Computed values

a 3-atom Pt cluster on Cu(100), lowest form found, unreacted with the surface by RPBE (remark: the same calculation in r2SCAN+rVV10 missed its lab check) => binding energy per atom against isolated adatoms (positive if bound) 0.23 eV, energy to detach one atom as an isolated adatom 0.56 eV, energy per atom relative to the bulk metal 0.21 eV, binding energy per atom against free atoms (positive if bound) 4.62 eV
a-InGaZnO4, O atom (bonded to 2 In and 2 Ga at 2.06 to 2.42 Å), pristine, quenched model 1 by HSE06 on r²SCAN geometries (remark: such values missed their lab check; a learned potential made the glass) => quadrupole coupling C_Q of ¹⁷O 3.70 MHz